Computed values

With r²SCAN, we obtain for tetragonal Ba3Yb2O5Cl2 [I4/mmm, No. 139] a nearest neighbours (Yb–O) of 2.09 Å, a nearest neighbours (Ba–O) of 2.73 Å and a nearest neighbours (Yb–Cl) of 2.99 Å.
Calculations on trigonal Mg2VI6 [P-31m, No. 162] with r2SCAN+U+rVV10 yield an electron mass (in the ab plane) of 4.8 m_e and an electron mass (along c) of 3.4 m_e.
Calculations on Y2FeSi2 [C2/m] with r²SCAN (remark: metallic, and in good metals electrons carry most of the heat) yield a bulk over shear modulus of 1.37, a longitudinal sound speed of 6.08 km/s, a transverse sound speed of 3.69 km/s, a mean sound speed of 4.08 km/s, a Debye temperature of 452 K and a minimum lattice thermal conductivity of 1.0 W/(m K).
Calculations on Eu2Os3B5 [C2] with r²SCAN (remark: metallic, and in good metals electrons carry most of the heat) yield a bulk over shear modulus of 2.25, a longitudinal sound speed of 4.92 km/s, a transverse sound speed of 2.60 km/s, a mean sound speed of 2.91 km/s, a Debye temperature of 357 K and a minimum lattice thermal conductivity of 0.96 W/(m K).
Calculations on LiBiW2O8 [P2/c] with r2SCAN + SOC yield a valence spin splitting of 0.00 meV, a valence spin splitting coefficient α of 0.00 eV Å, a conduction spin splitting of 0.00 meV and a conduction spin splitting coefficient α of 0.00 eV Å.
With r2SCAN+U, we obtain for tetragonal GdNpO4 [P4/mmm, No. 123] an energy above hull of 7 meV/atom and a density of 9.86 g/cm³.
With HSE, we obtain for trigonal Rb3Ag2HgBr9 [P-3m1, No. 164] a calculated band gap with spin-orbit coupling of 0.00 eV.
Calculations on rock-salt CuCl with r2SCAN shifted to the HSE06 gap yield a refractive index at long wavelengths of 2.20, an electronic permittivity of 4.84, a refractive index at 589 nm of 2.26, an onset of direct absorption at 1 per μm of 4.35 eV, a calculated onset above band gap of 2.03 eV and an onset of direct absorption at 10 per μm of 4.81 eV. Experiment gives CuCl (cubic, F-43m) a refractive index of 1.9727 (single crystal, at 589 nm, 298 K). Experiment gives CuCl (zincblende, F-43m) an electronic permittivity of 3.57.